When Ba4O10U3 in C2 is calculated with r2SCAN+U, the number of electrons in occupied 2p states per O atom is 4.9 and the VBM-referenced center of mass of the occupied O 2p partial DOS is -4.64 eV. When Ba2AlIr3O12 in R-3m is calculated with r2SCAN, the number of electrons in occupied 2p states per O atom is 4.9 and the occupied O 2p band center relative to the Fermi level is -3.74 eV.